Calculated properties

| formula | space group | system | functional | remark | result |
|---|---|---|---|---|---|
| Zr2Fe4SnC | P4/mmm | on the lattice of Ti2Fe4SnC | rSCAN | doubtful | electronic DOS in a window of about ±0.2 eV centered on the Fermi energy 0.157 states/eV per atom |
| hcp Ag | P63/mmc | -3% biaxial strain in the (0001) plane | DFT (r2SCAN) | - | electronic DOS in a window of about ±0.2 eV centered on the Fermi energy 0.267 states/eV per atom; mean Fermi velocity ⟨vF⟩ 14.38 10⁵ m/s; average in-plane stress (tensile positive) -5.772 GPa |